AlWBa$_{2}$O$_{6}$ in Fm$\bar{3}$m by DFT-PBEsol → softest optical mode frequency at q = 0 (negative if unstable) 140.7 1/cm
Pd$_{6}$PtCoSi$_{8}$ in Pm by MACE-MPA-0 (machine-learned potential) → softest optical mode frequency at q = 0 (negative if unstable) 63.74 1/cm
Ti2SiCrC4 in P3m1 by MACE-MPA-0 (machine-learned potential) → softest optical mode frequency at q = 0 (negative if unstable) 50.40 1/cm
FeCu2Au in R-3m by PET-OMat-S (machine-learned potential) → softest optical mode frequency at q = 0 (negative if unstable) 56.67 1/cm
Mn$_{2}$Mg$_{2}$S$_{3}$Te in R3m by PET-OMat-S (machine-learned potential) → softest optical mode frequency at q = 0 (negative if unstable) 35.75 1/cm
Cr$_{2}$La$_{2}$C$_{3}$ in C2/m by PET-OMat-S (machine-learned potential) → softest optical mode frequency at q = 0 (negative if unstable) 80.95 1/cm
MnNiBa$_{6}$ in P$\bar{3}$1c by PET-OMat-S (machine-learned potential) (remark: not the ground state) → softest optical mode frequency at q = 0 (negative if unstable) 29.89 1/cm
SnMn$_{2}$ZnO$_{6}$ in R3, ferromagnetic order by DFT-PBEsol → softest optical mode frequency at q = 0 (negative if unstable) 113.3 1/cm
PdMn$_{5}$ in P$\bar{6}$2m by SevenNet-l3i5 (machine-learned potential) → softest optical mode frequency at q = 0 (negative if unstable) 110.7 1/cm
TiCrSiC$_{3}$ in P3m1 by DFT-PBEsol → softest optical mode frequency at q = 0 (negative if unstable) 81.84 1/cm
TlCu$_{6}$Pt in P$\bar{6}$m2 by PET-OMat-S (machine-learned potential) → softest optical mode frequency at q = 0 (negative if unstable) 21.68 1/cm
Fe$_{2}$RuCrP$_{4}$ in Pm by MACE-MPA-0 (machine-learned potential) → softest optical mode frequency at q = 0 (negative if unstable) 128.8 1/cm
SnAlNb$_{6}$C$_{2}$ in Fm$\bar{3}$m by DFT-PBEsol → softest optical mode frequency at q = 0 (negative if unstable) -82.00 1/cm
SnCdCl$_{6}$ in P312 by MACE-MPA-0 (machine-learned potential) → softest optical mode frequency at q = 0 (negative if unstable) 44.12 1/cm
Cu$_{5}$Sc in F$\bar{4}$3m by hybrid DFT (HSE06) → softest optical mode frequency at q = 0 (negative if unstable) 83.70 1/cm
Mo$_{3}$Cr$_{2}$Nb$_{3}$ in Immm by DFT-PBEsol → softest optical mode frequency at q = 0 (negative if unstable) 110.5 1/cm